Simulation summary

one hydrogen atom incorporated on the aluminum sublattice of NiAl at 2.1 Å below the Al/Ni-terminated (110) face, H sits at the side of the vacancy, whose formation is included by rev-vdW-DF2 => Δz of H from the topmost clean-surface atoms (positive outward) -1.15 Å, H displacement from the ideal lattice site 1.05 Å, minimum H–Ni interatomic distance 1.62 Å, minimum H–Al interatomic distance 2.06 Å, Bader charge on H -0.25 e, largest atomic displacement in the host lattice 0.17 Å
isolated K⁰–Ge⁰ atom pair, minimum-energy electronic state among those found by scalar-relativistic r2SCAN => ε_HOMO(R = 1.8 Å) -2.81 eV, ε_HOMO(R = 2 Å) -2.73 eV, ε_HOMO(R = 2.2 Å) -3.07 eV, ε_HOMO(R = 2.4 Å) -3.27 eV, ε_HOMO(R = 2.6 Å) -3.41 eV